compound	space group	system	method	remark	result
AlAsIn3P3	Cm, #8	neutral V_{As} (site 2 of 2), 32-atom supercell	TASK	-	net spin magnetisation per cell 1 μB; maximum atom-resolved spin moment 0.106 μB
MoNb2Ta2W7	P3m1, #156	Hf_{Nb} (14-fold site), 1 out of 6	LDA	-	mean density of states in a window of roughly ±0.4 eV centred on EF 0.527 states/eV per atom
CsIF6	R-3	(11-20) surface, 4.1 Å film	r2SCAN+SOC	doubtful: it includes the strain energy of another functional's geometry	surface energy 0.11 J/m2
MgRh6W	P4/mmm, #123	-	rev-vdW-DF2	-	mean density of states in a window of roughly ±0.4 eV centred on EF 0.847 states/eV per atom
Au2Mg4Sn	R-3m, #166	neutral V_{Sn}, 28-atom supercell	r2SCAN+SOC	-	mean density of states in a window of roughly ±0.4 eV centred on EF 0.337 states/eV per atom
CuAgZnSiS4	I-4	-	HSE06	-	calculated electronic band gap 2.87 eV
C2NbTa	P-6m2, #187	N_{C} (next to 3 Nb and 2 Ta), 1 out of 16	r2SCAN+SOC	doubtful	mean density of states in a window of roughly ±0.4 eV centred on EF 0.378 states/eV per atom
L12 PdCu3	Pm-3m	-	AM05	-	mean density of states in a window of roughly ±0.4 eV centred on EF 0.380 states/eV per atom
AuRbS2	P4/mbm, #127	-	HSE12s	-	calculated minimum direct energy gap 2.687 eV
Mn2NiPd	P4/mmm, #123	-	r2SCAN+rVV10	doubtful: it relaxed to a cell whose proportions differ from the given one's by over 8%	mean density of states in a window of roughly ±0.4 eV centred on EF 0.387 states/eV per atom; spin polarization near the Fermi level -26.13 %; maximum atom-resolved spin moment 3.997 μB
Br4Cl2NiRb2	I4/mmm, #139	neutral Rb_{i}, 36-atom supercell, referenced to the pure elements	SOGGA	doubtful: it includes the strain energy of another functional's geometry	formation energy E_f -2.41 eV
ThNAt	P4/nmm	sheet, 3 layers	rVV10	-	energy of cleavage 0.38 J/m2
Nb2PtTa3	Cmmm, #65	-	r²SCAN	doubtful: the cell and its end members may not have kept one structure	E_mix (ref. Nb5Pt and Ta5Pt, both Cmmm) -22.64 meV per atom
Nb2Rh	I4/mcm	(100) surface, 6.2 Å film	r²SCAN	-	average nearest-neighbour interatomic distance 2.582 angstrom; slab thickness d between the centres of the outermost atoms 4.362 angstrom; shortest interatomic distance 2.580 angstrom
AuInZr	P-62m, #189	(10-10) face, film thickness 18.7 Å	GGA-PBEsol	-	calculated electronic band gap 0.00 eV
Zr4Se3Te5	Pm	-	r2SCAN+D3(BJ)	-	a-axis lattice constant 6.574 angstrom; unit-cell parameter b 3.909 angstrom; c 13.54 angstrom; theoretical density 5.915 g/cm^3; average nearest-neighbour interatomic distance 2.773 angstrom; ∠(a, c) of the conventional cell 90.19 deg
TaTe8V3	P-6m2, #187	-	MGGAC	-	mean density of states in a window of roughly ±0.4 eV centred on EF 0.438 states/eV per atom; spin polarization near the Fermi level 40.70 %; maximum atom-resolved spin moment 1.469 μB
Fe6Mn2Co	R-3	-	GGA-PBEsol	doubtful	mean density of states in a window of roughly ±0.4 eV centred on EF 1.119 states/eV per atom; spin polarization near the Fermi level 30.11 %
SbTe	P-3m1, #164	Ta_{Sb} (site 1 of 3), 1 out of 18	rev-vdW-DF2	-	substitutional energy 0.79 eV
BiCl6CsMn	P312, #149	-	r²SCAN	-	a-axis lattice constant 6.874 angstrom; c 7.749 angstrom
BaBiO3	R3, #146	Se_{Bi} (site 2 of 2), 1 out of 8	LDA	doubtful: a missing or small moment may come from starting with too little spin, or none	calculated energy separation between the highest filled and lowest empty states 0.000 eV
LaRhAl2	-	(001) film, about 11 Å thick (on the ordered crystal's own axes), with Sn for the outermost Al	HSE06	-	calculated electronic band gap 0.00 eV
ScZn5Zr4	P4/mmm, #123	-	v2-sregTM	-	mean density of states in a window of roughly ±0.4 eV centred on EF 0.653 states/eV per atom
GaMg4Sn5	P4/mmm, #123	(110) face, film thickness 4.7 Å	r²SCAN	-	average nearest-neighbour interatomic distance 3.071 angstrom; slab thickness d between the centres of the outermost atoms 2.757 angstrom; shortest interatomic distance 3.024 angstrom